| Formula | Method | Result |
|---|---|---|
| gas-phase formation of Zr(CH3)3Cl and Al(CH3)2Cl from Zr(CH3)2Cl2 and Al(CH3)3 via ligand exchange | ωB97X-D3(BJ) | Zr-C distance (new bond, first product) 2.20 Å; Mayer bond order of the new Zr-C bond in the first product 1.03; net atomic charge of Zr in the first product by Hirshfeld partitioning 0.73 e; Al–Cl internuclear separation for the new bond in the second-listed product 2.11 Å; MBO(Al–Cl) for the new bond in the second product 1.14; Hirshfeld atomic charge of Al in the second reaction product 0.58 e |
| gas-phase formation of Zr(CH3)3F and Al(CH3)2F from Zr(CH3)2F2 and Al(CH3)3 via ligand exchange | ωB97X-D3(BJ) | Zr-C distance (new bond, first product) 2.21 Å; Mayer bond order of the new Zr-C bond in the first product 1.00; net atomic charge of Zr in the first product by Hirshfeld partitioning 0.82 e; Al–F internuclear separation for the new bond in the second-listed product 1.67 Å; MBO(Al–F) for the new bond in the second product 1.06; Hirshfeld atomic charge of Al in the second reaction product 0.65 e |